DFT results

a-SiO2 (4.1 OH/nm²), H2 adsorbed on a full inhibitor layer of butylphosphonic acid (bound by BuPO3H2 + OH* → PC4H10O3* + H2O; 3.4 per nm²), 1.45 nm² surface unit cell by r2SCAN+rVV10 (remark: one patch of a glass that a learned potential made; the slab has a lower form) → change in the cell's dipole moment on adsorption (positive if its positive end points outward) -0.02 e Å, zero-point correction to the adsorption energy 0.07 eV, harmonic entropy of adsorption (250 °C, 1 bar) -82 J/(mol K)
a-Al2O3 (7.2 OH/nm²), H2O adsorbed on a full inhibitor layer of bis(dimethylamino)dimethylsilane (bound by SiMe2(NMe2)2 + H* → SiC4H12N* + C2H7N; 1.8 per nm²), 1.11 nm² surface unit cell by r2SCAN+rVV10 (remark: one patch of a glass that a learned potential made; the slab has a lower form) → change in the cell's dipole moment on adsorption (positive if its positive end points outward) 0.26 e Å, zero-point correction to the adsorption energy 0.13 eV, harmonic entropy of adsorption (250 °C, 1 bar) -161 J/(mol K)
pristine Ru(0001), MoOF4 adsorbed, 1.01 nm² surface unit cell by r2SCAN+rVV10 (remark: the adsorbed molecule has a nearly broken bond) → change in the cell's dipole moment on adsorption (positive if its positive end points outward) -0.46 e Å, change in work function on adsorption 0.78 eV, zero-point correction to the adsorption energy -0.01 eV, harmonic entropy of adsorption (250 °C, 1 bar) -184 J/(mol K)
pristine (100) surface of TiN, acetone adsorbed, 1.16 nm² surface unit cell by r2SCAN+rVV10 → change in the cell's dipole moment on adsorption (positive if its positive end points outward) -0.36 e Å, change in work function on adsorption 0.54 eV, zero-point correction to the adsorption energy 0.02 eV, harmonic entropy of adsorption (250 °C, 1 bar) -203 J/(mol K)
a-HfO2 (6.7 OH/nm²), benzaldehyde adsorbed, 1.19 nm² surface unit cell by r2SCAN+rVV10 (remark: one patch of a glass that a learned potential made) → change in the cell's dipole moment on adsorption (positive if its positive end points outward) 0.31 e Å, zero-point correction to the adsorption energy 0.06 eV, harmonic entropy of adsorption (250 °C, 1 bar) -189 J/(mol K)
NH2/NH-terminated amorphous Si3N4 (4.3 NH2/nm², 4.3 NH/nm²), bis(cyclopentadienyl)ruthenium adsorbed, 1.16 nm² surface unit cell by r2SCAN+rVV10 (remark: one patch of a glass that a learned potential made; the slab has a lower form) → change in the cell's dipole moment on adsorption (positive if its positive end points outward) 0.09 e Å, zero-point correction to the adsorption energy 0.03 eV, harmonic entropy of adsorption (250 °C, 1 bar) -164 J/(mol K)
amorphous Ta2O5 with 4.7 OH per nm², ethanol adsorbed, 1.27 nm² cell by r2SCAN+rVV10 (remark: one patch of a glass that a learned potential made; the slab has a lower form) → change in the cell's dipole moment on adsorption (positive if its positive end points outward) -0.05 e Å, zero-point correction to the adsorption energy 0.07 eV, harmonic entropy of adsorption (250 °C, 1 bar) -168 J/(mol K)